* InAlN2 [P3m1], +0.8% isotropic strain within the (0001) plane: GW (G₀W₀@PBE) calculated E_gap 1.90 eV; vs expt.: Al0.5In0.5N (alloy, wurtzite, P63mc): optical gap = 2.56 eV (film, sputtered on sapphire, degenerate n-type 10^20-10^21 cm-3, Burstein-Moss shifted)
* LiMgPtSn [F-43m]: r2SCAN meta-GGA calculated E_gap 0.00 eV
* AlB2-type NbB2, -1% isotropic strain within the (11-20) plane: r2SCAN meta-GGA (remark: without LO-TO splitting) maximum zone-center phonon frequency (no LO-TO splitting) 824 cm⁻¹
* W2Ta [I4/mmm]: DFT (PBEsol) wavenumber of the lowest-lying optical phonon at the Brillouin zone centre (negative if imaginary) 162.4 cm⁻¹, ab-plane electron-phonon resistivity at 300 K 3.361 uOhm cm, c-axis electron-phonon resistivity at 300 K 4.033 uOhm cm, electron-phonon coupling strength λ 0.154, electron mean free path at 300 K 29.00 nm